DFT results

| formula | space group | case | theory | result |
|---|---|---|---|---|
| GaSb | F-43m | S on Sb's site at the Ga core of the 90° Shockley partial, Burgers vector 1/6⟨112⟩, line along ⟨110⟩, glide plane (111), core structure: glide set, with the double-period reconstruction, one defect per 17.3 Å of line | r²SCAN | S nearest-neighbour distance at the dislocation core (q = +1) 2.45 Å; net atomic charge of S at the dislocation core from Löwdin population analysis, charge state +1 -0.10 e; distance from the dislocation core center to the most stable site, q = +1 4.7 Å; percentage excess in Voronoi volume, in the pristine core, at its preferred site in charge state +1 -3.3 % |
| ZnTe (zinc telluride) | F-43m | substitutional S on the Te site at the Zn-core 30° Shockley partial, Burgers vector 1/6⟨112⟩, line along ⟨110⟩, glide plane (111), core structure: glide set, unreconstructed, one defect per 17.3 Å of line | r²SCAN | dNN(S), bulk, q = 0 2.41 Å; net charge on the sulfur atom from Löwdin population analysis, for the bulk defect with total charge 0 -1.06 e; V_rel in bulk (charge state 0) -20.6 Å3 |